We ran DD-PBE0 on HSE06 geometries on interstitial Ti in monoclinic HfO2 (P21/c) (charge -1, spin 1/2, about C1 symmetry, nucleus: O with 4 Hf at 2.10 to 2.25 Å, 3.24 Å from the atom with the most spin) and found that its isotropic ¹⁷O hyperfine coupling a is -16.4 MHz, its axial ¹⁷O hyperfine coupling b (A∥ = a + 2b) is -3.62 MHz, its quadrupole coupling eQVzz/h of ¹⁷O is -0.96 MHz and its net spin on the atom (in its Voronoi cell) is 0.052 electrons.
When a C–As defect pair (C_O–As_Si) in quartz (silica) (P3₂21) (charge 0, spin 1/2, about C1 symmetry, nucleus: O with 1 Si at 1.61 Å and 1 As at 1.80 Å, 2.74 Å from the atom with the most spin) is calculated with r2SCAN on HSE06 geometries (remark: in a test radical the isotropic part was over 25% off the all-electron value), the isotropic ¹⁷O hyperfine coupling a is -16.6 MHz and the axial ¹⁷O hyperfine coupling b (A∥ = a + 2b) is -5.89 MHz.